Pd₂Au₆Al(100) (No. 12), thickness t = 14.1 Å / GGA-PBEsol / near-Fermi-level density of states (DOS, window half-width ≈ 0.2 eV) 0.331 states/eV per atom
Au₃Ag₃Ga (No. 176) / HSE / near-Fermi-level density of states (DOS, window half-width ≈ 0.4 eV) 0.234 states/eV per atom
Cs₂ThI₆(111) (No. 225), thickness t = 6.9 Å / MVS / ionization potential 6.56 eV
ZrRh3Zn2 (P-3m1) / LDA / near-Fermi-level density of states (DOS, window half-width ≈ 0.4 eV) 0.376 states/eV per atom
Y₂HfTi₃Rh₆ (No. 107) / r²SCAN / density 9.122 g/cc / mean distance to the closest neighbouring atom 2.713 angstrom / lattice constant a 4.423 angstrom / lattice constant c 20.79 angstrom / avg. distance from Hf to its 8 NNs 2.707 angstrom / avg. distance from Ti to its 8 NNs 2.679 angstrom
ditin trisulfide, substitutional P impurity at the S site (2-fold site) in a sheet, 1 of 18 replaced / GGA-PBEsol / substitution energy E_sub 1.62 eV
Pb7SSe2Te4 (P1), neutral Pb interstitial, 28-atom cell, from the pure elements / LDA (remark: doubtful: it includes the strain energy of another functional's geometry) / formation enthalpy 1.82 eV
Ca₂Au₃InAl₄ (No. 115), substitutional Cd impurity at the In site, 1 of 4 replaced / WC / near-Fermi-level density of states (DOS, window half-width ≈ 0.4 eV) 0.415 states/eV per atom
Ba₂CdB₂O₆(100) (No. 12), thickness t = 12.7 Å / mBEEF / electron affinity (EA) 1.29 eV
U₃Fe₂PtGa₃ (No. 174) / PET-OMat-S (machine-learned potential) / volume 17.4 A^3/atom
La₂ScPd₄Sb₃ (No. 21), substitutional Sr impurity at the La site, 1 of 6 replaced / HSE / near-Fermi-level density of states (DOS, window half-width ≈ 0.4 eV) 0.370 states/eV per atom
Rh2NiZn3 (P-3m1), Ga substituting for Zn (next to 1 Ni, 7 Rh and 6 Zn), 1 in 18 / HSE / substitution energy E_sub -1.22 eV